monoclinic Tl3AsSeS2 (space group Cm, no. 8)
functional: r2SCAN
remark: doubtful: the cell and its end members may not have kept one structure
energy of mixing ΔE_mix (reference states: Tl3AsS3 and Tl3AsSe3, both in space group R3m): 2.056 meV/atom